Calculated properties

Within r²SCAN+rVV10, Nb2Cr2C3 (R-3m) is found to have a shear modulus of 61 GPa and a Young's modulus of 166 GPa. Within r²SCAN, VMn₂Ge (No. 225) is found to have a bulk modulus K of 109 GPa. Within r²SCAN, CuIrHo (No. 74) is found to have an E_form of -0.7 eV/atom. Within r²SCAN, an iron interstitial defect in lutetium pyrogermanate (No. 12) is found to have an excess volume of the cell with one added Fe atom over the pristine cell of 9.1 Å3 and a total magnetic moment of the cell with one extra Fe atom relative to the pristine cell of 4 μB. ZnHg₂Se₃ (No. 9) was studied in derived from HSE06, and from the study of doping limits (r²SCAN+rVV10, against HSE06's band edges), where its Fermi energy range ΔE_F between the two doping limits equals 1.33 eV. Within r²SCAN, the (001) surface plane of MoSc₂ (No. 129) is found to have a r2SCAN-calculated adsorption energy E_ads for H₂O of -0.86 eV, a r2SCAN-calculated adsorption energy E_ads for NH₃ of -0.92 eV and a ΔE_ad(H₂O) − ΔE_ad(NH₃) from DFT with r²SCAN of 0.064 eV. Sc₄Ba₃O₉ (No. 148) (gap: HSE06, wavelength: 589, thickness: 500) was studied in r²SCAN with independent particles and HSE06's gap, at 589 nm, where its real part of the refractive index at 589 nm (provided the direct gap exceeds the photon energy) equals 2.04 and its birefringence at 589 nm (if below the direct band gap) equals 0.062. The (201) surface plane of PtScSi (No. 62) was studied in r²SCAN, where its work function Φ equals 3.8 eV. ZnBa₂TeO₆ (No. 12) was studied in r²SCAN+rVV10, where its E_form equals -2.3 eV/atom. RhAl₇Y₈O₂₄ (No. 2) was studied in r²SCAN0, where its theoretical VBM–CBM gap equals 5.9 eV. Within r²SCAN+U, LiNiMnO4 (Imma) is found to have a density of 4.57 g/cm3 and an E_hull (compound itself excluded from the hull) of 10 meV/atom. The (0001) surface plane of PtBa₃ (No. 148) was studied in RPBE, where its RPBE-calculated hydrogen adsorption energy ΔE_H* equals -0.299 eV.